formula & symmetry & functional & net spin moment [μB per atom] \\
\hline
In$_2$GeTe & P-4m2 & r²SCAN+rVV10 & 0.00 \\
potassium zinc sulfide (K$_2$Zn$_3$S$_4$) & Ibam & r²SCAN+rVV10 & 0.00 \\